Computed values

[DFT-r2SCAN] Ba3Si5 [P-62m, #189], at the lattice parameters of Sr3Si5 (remark: doubtful): phonon-limited resistivity at 300 K = 133.4 μΩ cm
[DFT-PBEsol] BaPd3Ga2 [P6/mmm, #191]: phonon-limited resistivity at 300 K = 17.0 μΩ cm
[DFT-r2SCAN] TiMo2Al [F-43m, #216]: phonon-limited resistivity at 300 K = 72.5 μΩ cm
[DFT-PBEsol] Pt5InGa [P4/mmm, #123] (remark: doubtful): phonon-limited resistivity at 300 K = 20.5 μΩ cm
[DFT-r2SCAN] LaZrCu2Ga2 [P-6m2, #187]: phonon-limited resistivity at 300 K = 175.1 μΩ cm
[DFT-PBEsol] C54-TiSi2, +1.2% [001] uniaxial strain: phonon-limited resistivity at 300 K = 11.1 μΩ cm; vs measured: unstrained TiSi2 (Fddd): resistivity 16.1 μΩ cm
[DFT-PBEsol] TiAl3-type NbGa3, +1.6% [001] uniaxial strain: phonon-limited resistivity at 300 K = 25.2 μΩ cm
[DFT-r2SCAN] hcp Cd [P6_3/mmc, #194], at 6 gigapascals (remark: doubtful: the k-mesh, or the interpolation on it, may be too coarse): phonon-limited resistivity at 300 K = 6.6 μΩ cm; vs measured: Cd (hcp, P63/mmc) at ambient pressure: resistivity 6.83 μΩ cm (293 K)
[DFT-PBEsol] In2AlP3 [P-3m1, #164], ε_biax = -3% in the (0001) plane, all other strains zero: phonon-limited resistivity at 300 K = 31.3 μΩ cm
[DFT-r2SCAN] LaAlSi2 [P-3m1, #164]: phonon-limited resistivity at 300 K = 28.9 μΩ cm
[DFT-PBEsol] NbMo [Cmmm, #65]: phonon-limited resistivity at 300 K = 4.7 μΩ cm
[DFT-PBEsol] NiAgTe [P4/nmm]: phonon-limited resistivity at 300 K = 33.3 μΩ cm
[DFT-PBEsol] rock-salt ZrN [Fm-3m], +3% uniaxial strain along [111]: phonon-limited resistivity at 300 K = 12.3 μΩ cm; vs measured: unstrained ZrN (cubic (A1), Fm-3m): resistivity 13.6 μΩ cm
[DFT-PBEsol] Ta5ZrCN2 [P3m1]: phonon-limited resistivity at 300 K = 19.7 μΩ cm
[DFT-PBEsol] VS [P-6m2, #187]: phonon-limited resistivity at 300 K = 13.7 μΩ cm
[DFT-r2SCAN] TaZn2Sb [I-4m2, #119]: phonon-limited resistivity at 300 K = 29.2 μΩ cm
[DFT-PBEsol] BaSrCuZn [R3m, #160], at the lattice parameters of BaSrPtZn: phonon-limited resistivity at 300 K = 30.5 μΩ cm
[DFT-PBEsol] AgAl7 [Pmmm, #47]: phonon-limited resistivity at 300 K = 5.4 μΩ cm
[DFT-r2SCAN] Y3AuAg2 [P-3m1, #164]: phonon-limited resistivity at 300 K = 26.1 μΩ cm
[DFT-PBEsol] CoAsTe [Pmn21]: phonon-limited resistivity at 300 K = 21.6 μΩ cm
[DFT-r2SCAN] TiTaW2 [F-43m]: phonon-limited resistivity at 300 K = 12.1 μΩ cm
[DFT-r2SCAN] Ag2Cu [I4/mmm, #139]: phonon-limited resistivity at 300 K = 2.5 μΩ cm
[DFT-PBEsol] Mg4ZnCu3 [P4/mmm, #123]: phonon-limited resistivity at 300 K = 5.7 μΩ cm
[DFT-r2SCAN] AgY2 [P4/mmm], on the lattice of MgY2: phonon-limited resistivity at 300 K = 67.9 μΩ cm
[DFT-PBEsol] BaZn2GeAl [I4mm, #107]: phonon-limited resistivity at 300 K = 26.3 μΩ cm
[DFT-r2SCAN] RuIr3 [I4/mmm, #139]: phonon-limited resistivity at 300 K = 5.9 μΩ cm
[DFT-PBEsol] HfZnNiAl [F-43m, #216] (remark: doubtful: two programs disagree under PBEsol): phonon-limited resistivity at 300 K = 26.1 μΩ cm
[DFT-r2SCAN] ScZrAu6 [P4/mmm, #123], at the lattice parameters of ScZrRh6: phonon-limited resistivity at 300 K = 45.6 μΩ cm
[DFT-PBEsol] SrScSb [P4/nmm, #129] (remark: doubtful): phonon-limited resistivity at 300 K = 108.9 μΩ cm
[DFT-PBEsol] SrAuSi [P63/mmc]: phonon-limited resistivity at 300 K = 30.3 μΩ cm
[DFT-r2SCAN] Sc2RuNi [P4/mmm, #123]: phonon-limited resistivity at 300 K = 6.8 μΩ cm
[DFT-PBEsol] Zr2GaC [R3m, #160]: phonon-limited resistivity at 300 K = 28.3 μΩ cm